Calculated properties

Compound, Case, Method, Remark, Result
bare W(110), "reaction ZrCl4 → ZrCl3* + Cl* at a full inhibitor layer of (dimethylamino)trimethylsilane (bound by SiMe3(NMe2) → SiC5H14N* + ½ H2; 2.0 per nm²), 1.48 nm² cell, gas at 10 Pa", transition-state theory on optB88-vdW//r2SCAN+rVV10, "not checked against measurements; a higher saddle may lie on the way; an unconfirmed saddle; the inhibitors move aside, over an unknown barrier; with estimated vibrations", "Arrhenius activation energy Ea with the adsorbed state as initial state, T = 250 °C 0.27 eV; log10 of the first-order rate constant for reaction of the adsorbed species, in s⁻¹, at 250 °C 10.5; log10 of the back-reaction rate constant in s⁻¹ at 250 °C 5.2; log₁₀ of the forward reaction rate per surface site (s⁻¹) at 250 °C, back reaction ignored 4.2"
α-cristobalite SiO₂(101) slab with 4.9 Si-H terminations per nm² of surface, "reaction Si-H* + SiMe3(NMe2) → Si-NMe2* + SiHMe3 (SiMe3(NMe2) = (dimethylamino)trimethylsilane), in-plane cell area 1.63 nm², pressure of the gas 10 Pa", transition-state theory on optB88-vdW//r2SCAN+rVV10, r2SCAN+rVV10 missed its lab check on sticking probabilities, "Arrhenius activation energy Ea with the adsorbed state as initial state, T = 250 °C 1.52 eV; log10 of the first-order rate constant for reaction of the adsorbed species, in s⁻¹, at 250 °C -4.6; log10 of the back-reaction rate constant in s⁻¹ at 250 °C -7.1; log10 of the reaction probability at 250 °C -17.0"
amorphous Al₂O₃ film surface with an areal OH density of 7.2/nm², "reaction C4H4N* + H2 → pyrrole + H* at a full inhibitor layer of pyrrole (bound by pyrrole + OH* → C4H4N* + H2O; 2.7 per nm²), in-plane cell area 1.11 nm², pressure of the gas 10 Pa", transition-state theory on rev-vdW-DF2//r2SCAN+rVV10, r2SCAN+rVV10 missed its lab check on layers' densities and losses; a higher saddle may lie on the way; one patch of a glass that a learned potential made; the slab has a lower form, "Arrhenius activation energy Ea with the adsorbed state as initial state, T = 250 °C 1.76 eV; log10 of the first-order rate constant for reaction of the adsorbed species, in s⁻¹, at 250 °C -6.0; log10 of the back-reaction rate constant in s⁻¹ at 250 °C 5.6; log10 of the reaction probability at 250 °C -19.6"
Cu(111) (clean surface), "reaction [C5H9O2]* + HfCl4 → Cl* + [C5H9O2]HfCl3* at a full inhibitor layer of pivalic acid (bound by tBuCOOH → C5H9O2* + ½ H2; 3.4 per nm²), in-plane cell area 1.48 nm², pressure of the gas 10 Pa", transition-state theory on optB88-vdW//r2SCAN+rVV10, "not checked against measurements; from a constrained structure, not a true saddle; the top may be a constrained point on the way into the layer; with estimated vibrations", "Arrhenius activation energy Ea with the adsorbed state as initial state, T = 250 °C 0.76 eV; log10 of the first-order rate constant for reaction of the adsorbed species, in s⁻¹, at 250 °C 6.3; log₁₀ of the forward reaction rate per surface site (s⁻¹) at 250 °C, back reaction ignored -2.7"
β-Si3N4(0001) with 6.0 OH and 6.0 NH per nm², "reaction O-H* + HfI4 → O-HfI3* + HI, 1.50 nm² cell, gas at 10 Pa", transition-state theory on ωB97M-V//r2SCAN+rVV10, r2SCAN+rVV10 missed its lab check on sticking probabilities; a lower path may exist; includes a surface proton's move; the slab has a lower form, "Arrhenius activation energy Ea with the adsorbed state as initial state, T = 250 °C 1.72 eV; log10 of the first-order rate constant for reaction of the adsorbed species, in s⁻¹, at 250 °C -3.2"
Ru(0001) (clean surface), "reaction HfCp(NMe2)3 → C11H22HfN3* + H* (by C-H scission; HfCp(NMe2)3 = (cyclopentadienyl)tris(dimethylamido)hafnium) at a full inhibitor layer of 1-hexyne (bound by BuCCH → C6H9* + ½ H2; 6.3 per nm²), less one molecule per cell,, in-plane cell area 1.57 nm², pressure of the gas 10 Pa", transition-state theory on r2SCAN+rVV10, "not checked against measurements; from a constrained structure, not a true saddle; with estimated vibrations", "Arrhenius activation energy Ea with the adsorbed state as initial state, T = 250 °C 4.67 eV; log10 of the pre-exponential factor for the reaction from the adsorbed state in s⁻¹ at 250 °C 8.4; log10 of the first-order rate constant for reaction of the adsorbed species, in s⁻¹, at 250 °C -36.6; log10 of the reaction probability at 250 °C -51.1"
Mo(110) (clean surface), "reaction Ru(EtCp)2 → C14H17Ru* + H* (by C-H scission; Ru(EtCp)2 = bis(ethylcyclopentadienyl)ruthenium) at a full inhibitor layer of butanethiol (bound by BuSH → C4H9S* + ½ H2; 5.9 per nm²), in-plane cell area 1.54 nm², pressure of the gas 10 Pa", transition-state theory on rev-vdW-DF2//r2SCAN+rVV10, "not checked against measurements; from a constrained structure, not a true saddle; the inhibitors move aside, over an unknown barrier; with estimated vibrations", "Arrhenius activation energy Ea with the adsorbed state as initial state, T = 250 °C 4.53 eV; log10 of the first-order rate constant for reaction of the adsorbed species, in s⁻¹, at 250 °C -30.8; log10 of the reaction probability at 250 °C -45.9"
"TiN(111), with a full layer of O in the places of the next N, and H on one O in three, carrying the product of O-H* + MoO2Cl2 → O-MoO2Cl* + HCl", "reaction MoO2Cl* + H2 → MoHO2* + HCl, in-plane cell area 0.93 nm², pressure of the gas 10 Pa", transition-state theory on r2SCAN+rVV10, not checked against measurements; a structure isn't fully relaxed; includes a surface proton's move; with estimated vibrations, "Arrhenius activation energy Ea with the adsorbed state as initial state, T = 250 °C 1.70 eV; log10 of the pre-exponential factor for the reaction from the adsorbed state in s⁻¹ at 250 °C 11.8; log10 of the first-order rate constant for reaction of the adsorbed species, in s⁻¹, at 250 °C -4.5"